crystal & symmetry & case & method & energy relative to the unstrained structure [meV per atom] & mean in-plane stress (negative in compression) [GPa] \\
\hline
orthorhombic Ba2SnTiO6 & Amm2 & +1% (001) biaxial strain & PBEsol & 2.494 & 3.078 \\
monoclinic Pt7Ni & P2/m & +1% (001) biaxial strain & MEAM (force field) & 3.044 & 3.265 \\
monoclinic W2Se3S & Cm & +2.4% (001) biaxial strain & PET-OMAD-S+D3(BJ) (machine-learned potential) & 17.16 & 6.026 \\
Ga3AsP2O12 & C2 & +1.6% biaxial strain in the (100) plane & PBEsol & 1.621 & 1.216 \\